- Na2Cr2HfS6 (C2/m): HSE06 calculated bandgap energy 2.57 eV